Sr<sub>3</sub>ZrSn<sub>12</sub>O<sub>16</sub> (P1, no. 1) by r²SCAN => formation enthalpy -1.75 eV atom⁻¹